Computed values

Within DD-r²SCAN, an aluminum–hafnium defect pair (Al_La–Hf_La) in hexagonal La2O3 (space group P-3m1) (ground-state configuration in each charge state) (remark: not checked against measurements) is found to have a lowest principal value of the elastic dipole (positive if it expands the crystal) (charge +1, Fermi level at the valence band top) of -24.4 eV, a middle principal value of the elastic dipole (positive if it expands the crystal) (charge +1, Fermi level at the valence band top) of -18.9 eV and a highest principal value of the elastic dipole (positive if it expands the crystal) (charge +1, Fermi level at the valence band top) of 0.2 eV.